Calculated properties

Y2ZrPd9 (P4/mmm), Pt substituting for Pd (site 4 of 4), 1 in 18 by rev-vdW-DF2 (remark: doubtful: it includes the strain energy of another functional's geometry) → substitution energy E_sub -0.30 eV